Computed values

compound & case & method & remark & result \\
\hline
isolated system of one neutral carbon atom and one neutral bismuth atom & lowest state identified, atoms colliding head-on, vs. initial relative kinetic energy & scalar-relativistic LDA & not checked against measurements; lacks spin-orbit coupling, which matters here & distance of closest approach at 1 eV 1.503 angstrom; distance of closest approach at 3 eV 1.452 angstrom; distance of closest approach at 10 eV 1.333 angstrom; distance of closest approach at 30 eV 1.155 angstrom; distance of closest approach at 100 eV 0.907 angstrom \\
isolated system of one neutral fluorine atom and one neutral molybdenum atom & lowest state identified, atoms colliding head-on, vs. initial relative kinetic energy & scalar-relativistic MP2 & not checked against measurements & distance of closest approach at 1000 eV 0.4551 angstrom \\
isolated system of one neutral lithium atom and one neutral cobalt atom & lowest state identified, atoms colliding head-on, vs. initial relative kinetic energy & scalar-relativistic MP2 & not checked against measurements & distance of closest approach at 1 eV 1.507 angstrom; distance of closest approach at 3 eV 1.316 angstrom; distance of closest approach at 10 eV 1.050 angstrom; distance of closest approach at 30 eV 0.821 angstrom; distance of closest approach at 100 eV 0.603 angstrom; distance of closest approach at 300 eV 0.4151 angstrom \\
isolated system of one neutral hydrogen atom and one neutral osmium atom & lowest state identified, atoms colliding head-on, vs. initial relative kinetic energy & scalar-relativistic MP2 & not checked against measurements; less sure, as one determinant describes the pair poorly & distance of closest approach at 3000 eV 0.1301 angstrom \\
isolated system of one neutral boron atom and one neutral lanthanum atom & lowest state identified, atoms colliding head-on, vs. initial relative kinetic energy & scalar-relativistic Hartree-Fock & not checked against measurements & distance of closest approach at 1000 eV 0.4159 angstrom; distance of closest approach at 3000 eV 0.2615 angstrom \\
an isolated pair of neutral Sn and Hf atoms & lowest electronic state found, head-on collision, by centre-of-mass energy & scalar-relativistic PBE0 & not checked against measurements; lacks spin-orbit coupling, which matters here & distance of closest approach at 1 eV 2.071 angstrom; distance of closest approach at 3 eV 1.971 angstrom; distance of closest approach at 10 eV 1.774 angstrom; distance of closest approach at 30 eV 1.531 angstrom; distance of closest approach at 100 eV 1.238 angstrom \\
an isolated pair of neutral As and Tc atoms & lowest electronic state found, head-on collision, by centre-of-mass energy & scalar-relativistic MP2 & not checked against measurements & distance of closest approach at 3000 eV 0.4501 angstrom \\
an isolated pair of neutral Sc and As atoms & lowest electronic state found, head-on collision, by centre-of-mass energy & scalar-relativistic CCSD(T) & not checked against measurements & distance of closest approach at 1 eV 1.842 angstrom; distance of closest approach at 3 eV 1.747 angstrom; distance of closest approach at 10 eV 1.553 angstrom; distance of closest approach at 100 eV 1.026 angstrom; distance of closest approach at 300 eV 0.770 angstrom; distance of closest approach at 1000 eV 0.533 angstrom \\
isolated system of one neutral magnesium atom and one neutral sulfur atom & lowest state identified, atoms colliding head-on, vs. initial relative kinetic energy & scalar-relativistic PBE0 & not checked against measurements & distance of closest approach at 1 eV 1.673 angstrom; distance of closest approach at 3 eV 1.585 angstrom; distance of closest approach at 10 eV 1.399 angstrom; distance of closest approach at 30 eV 1.136 angstrom; distance of closest approach at 100 eV 0.825 angstrom; distance of closest approach at 300 eV 0.601 angstrom \\
an isolated pair of neutral Rb and I atoms & lowest electronic state found, head-on collision, by centre-of-mass energy & scalar-relativistic MP2 & not checked against measurements & distance of closest approach at 1 eV 2.262 angstrom; distance of closest approach at 3 eV 2.156 angstrom; distance of closest approach at 10 eV 1.926 angstrom; distance of closest approach at 30 eV 1.613 angstrom; distance of closest approach at 100 eV 1.261 angstrom; distance of closest approach at 300 eV 0.960 angstrom \\
an isolated pair of neutral H and Nb atoms & lowest electronic state found, head-on collision, by centre-of-mass energy & scalar-relativistic r2SCAN & not checked against measurements & distance of closest approach at 1000 eV 0.1829 angstrom; distance of closest approach at 3000 eV 0.0973 angstrom \\
isolated system of one neutral fluorine atom and one neutral strontium atom & lowest state identified, atoms colliding head-on, vs. initial relative kinetic energy & scalar-relativistic MP2 & not checked against measurements & distance of closest approach at 1000 eV 0.4438 angstrom; distance of closest approach at 3000 eV 0.2896 angstrom \\